Computed values

AlH₃(N(CH₃)₃)* → AlH₂(N(CH₃)₃)* + H* on Ir(111) precovered with 6.8 Cl per nm², periodic surface cell of 1.03 square nanometres; r²SCAN+rVV10//rev-vdW-DF2 (remark: the same calculation in rev-vdW-DF2 missed its lab check on clean surfaces' barriers; the saddle has no imaginary mode on a rigid slab); transition-state energy relative to the gas-phase reactant: -5.23 eV
elementary step N₂H₄(ad) → NH₂NH(ad) + H(ad) on acac-modified Mo(110) (ligand density 2.3 nm⁻²), 1.75 nm² cell, acac: acetylacetonate; RPBE//rev-vdW-DF2 (remark: the layer has a lower arrangement that the search missed; any barrier to entering the layer is left out); transition-state energy relative to the gas-phase reactant: 0.39 eV
reaction Rh(acac)3* → Rh(acac)2* + acac* on Rh(211) precovered with 1.1 acac per nm², 1.78 nm² cell, acac: acetylacetonate; r²SCAN+rVV10//rev-vdW-DF2 (remark: the same calculation in rev-vdW-DF2 missed its lab check on clean surfaces' barriers; any barrier to entering the layer is left out; DFT didn't follow the whole path; the slab's lower magnetic state isn't used); transition-state energy relative to the gas-phase reactant: -1.93 eV
the reaction N2H4* → 2 NH2* on Ru(10-15) precovered with 1.2 chd per nm², 1.69 nm² cell, chd: 1,3-cyclohexadiene; rev-vdW-DF2 (remark: this method missed its lab check on clean surfaces' barriers; any barrier to entering the layer is left out); transition-state energy relative to the gas-phase reactant: -1.40 eV